Crystal, Space group, System, Method, Remark, Result
TaMoS4, "P-6m2, hexagonal", +2.4% biaxial strain in the (0001) plane, PBE+D3(BJ), -, "density of states within about 0.2 eV of the Fermi level 0.406 states/eV per atom; energy relative to the unstrained cell 16.22 meV/atom; mean in-plane stress, positive in tension 6.018 GPa"
Sn5S2Se2Te, R-3m, on the lattice of Ge5S2Se2Te, DFT-PBEsol, doubtful, density of states within about 0.2 eV of the Fermi level 0.118 states/eV per atom
HfZrMo2N4, "Pmm2, orthorhombic", +2% biaxial strain in the (001) plane, DFT-PBE, -, density of states within about 0.2 eV of the Fermi level 0.312 states/eV per atom
HfZrW2Nb2, "Imm2, orthorhombic", -, DFT-PBE, -, density of states within about 0.2 eV of the Fermi level 0.905 states/eV per atom